DFT results

At the LAK on r2SCAN geometries level, an O atom (bonded to 1 Ga and 3 Zn; 2.92 Å from the defect) at interstitial H (charge +1; as a hydroxyl; nearest metals Zn at 2.6 Å, Zn at 2.6 Å, In at 2.6 Å, Zn at 2.8 Å and Zn at 2.8 Å) in amorphous In-Ga-Zn oxide (In:Ga:Zn = 5:1:6) (remark: such values missed their lab check; a learned potential made the glass; includes a lasting rearrangement of the glass) shows a ¹⁷O quadrupole coupling C_Q (eQV_zz/h) of -2.59 MHz. According to HISS, oxygen vacancy (V_O) close to the interface between amorphous HfO₂ and amorphous SiO₂ (2.7 Å into the amorphous HfO2 from interface 1, total charge 0, reaction: the O vacancy + H2 → 2 H on its cations) (remark: one path at one site in one model; an end point may not be fully relaxed; the path dips below its end; not checked against measurements) has a relative energy of the final state (zero: separated neutral site and H₂ gas molecule) of -1.24 eV. At the RPBE level, the Si adatom on the Si termination of C49-TiSi₂(021) (ideal, unreconstructed surface) (remark: not checked against measurements; another, rearranged cut of this plane is lower; this ideal face wouldn't be stable in equilibrium) shows an effective energy of formation at 300 °C with respect to the bulk stoichiometric crystal of -0.18 eV. According to r2SCAN + Boltzmann transport with a constant mean free path, SrPdIn in Pnma (r2SCAN-relaxed structure, b < a < c) (remark: this method missed its lab check; the bands' parts of the mean Hall coefficient nearly cancel, so unequal scattering could change even its sign; so anisotropic that a polycrystal's value can lie far from the mean) has an apparent Hall density at T = 295 K based on the magnitude of the average RH of 9.48 ×10²² cm⁻³ and a Hall-effect mobility at 295 K per nm of carrier mean free path of 0.339 cm² V⁻¹ s⁻¹. At the DFT (r2SCAN) level, an O atom (bonded to 1 Ga and 2 Zn at 1.81 to 1.95 Å) in amorphous InGaZnO4 of low density (5.24 g/cm³) (defect-free, quenched sample 5) (remark: such values missed their lab check; a learned potential made the glass; the sign means little, as η is near 1) shows a ¹⁷O quadrupole coupling C_Q (eQV_zz/h) of 4.05 MHz and an EFG asymmetry parameter η of 0.94. At the PBE0-D3(BJ) level, the gas-phase reaction GaMe2(vinyl) → GaMe2 + vinyl shows a Ga-C bond distance to the departing ligand in the reactant complex of 1.950 angstrom, a total Wiberg-Mayer bond index to the leaving ligand of 0.87, a relaxed force constant of the bond that breaks of 241 N/m, a total Bader charge of the departing ligand in the reactant complex of -0.46 e and a vertical electronic dissociation energy (unrelaxed fragments) of 378 kJ/mol. According to PBEsol ΔSCF on r2SCAN geometries, a vacancy of Al next to interstitial H in wurtzite AlN in P63mc (charge -2, atom: Al with 4 N at 1.79 to 1.91 Å, 3.1 Å from the defect) (remark: such values missed their lab check, which had only other elements) has an Al 2p BE shift vs. pristine crystal of -1.32 eV. At the rev-vdW-DF2 level, Ru(CO)₂ on Ru(0001) shows an adsorbate net charge from Bader charge analysis of -0.89 e, a change in work function due to adsorption of one adsorbate per 1.02 nm² of -0.07 eV and an upper end of the adsorbate's harmonic vibrational spectrum of 1517 cm^-1.